[hybrid DFT (HSE06)] ordered Si₀.₅Ge₀.₅ [I4̄m2, tetragonal]: theoretical band-gap energy = 1.1 eV [expt.: Si0.5Ge0.5 (alloy, amorphous): optical gap = 1.45 eV (film, hydrogenated a-Si,Ge:H, about 50 at.% Ge, glow discharge, Tauc plot)]
[DFT (r2SCAN)] Zr₂WVO₈ [Cmmm, orthorhombic], -1% biaxial strain parallel to (001): theoretical band-gap energy = 0.0 eV
[DFT (LDA)] ordered WSe₁.₅Te₀.₅, freestanding sheet, biaxial strain ε∥ = +1.6%: theoretical band-gap energy = 1.3 eV
[DFT (r2SCAN)] IrNiSi₂ [Pmn2₁, orthorhombic]: DOS within ~0.2 eV of EF = 0.160 states/eV per atom
[EAM (force field)] L12 CoNi3 [Pm-3m]: total energy with respect to the Cmmm structure = 0.02 meV/atom
[revTPSS] Nb₂InC MAX phase, (112̄0) plane strained biaxially by +1.5%, remaining dimensions unchanged: DOS within ~0.2 eV of EF = 0.458 states/eV per atom
[r2SCAN+D3(BJ)] NbMo3S7Se [Pm], -3% biaxial strain in the (001) plane: unit-cell edge length a = 5.431 Å, b = 3.135 Å, unit-cell edge length c = 12.39 Å, ρ_calc = 5.385 g/cm³, mean nearest-neighbour distance = 2.401 Å, minimum distance from Mo to its nearest neighbors = 2.382 Å
[EAM (force field)] PdPt₃ [Pm3̄m, cubic], shear strain of +3.6% between the [110] and [001] directions: ΔE vs. the undeformed cell = 4.931 meV/atom, shear stress component = 2.908 GPa